DFT results

bare Ta(110) slab, surface Ta atom (bonded to 10 Ta, and to Si of the adsorbate; level with the adsorbate-free surface's top heavy atom) beside the adsorbed product of the step SiH2Cl* → SiH2* + Cl* (earlier: SiH2Cl2 dissociates at its bond to Cl), surface coverage 0.81 nm⁻² by r2SCAN ΔSCF on r2SCAN+rVV10 geometries (remark: its lab check passed, but had no case like this; the product may have lower forms) -> Ta 4f7/2 core-level binding energy relative to EF (calibrated against one experimental peak) 21.79 eV, Ta 4f7/2 CLS relative to the substrate component 0.22 eV, initial-state Ta 4f7/2 chemical shift referenced to the substrate signal 0.26 eV, final-state contribution to the Ta 4f7/2 core-level shift relative to the substrate peak -0.04 eV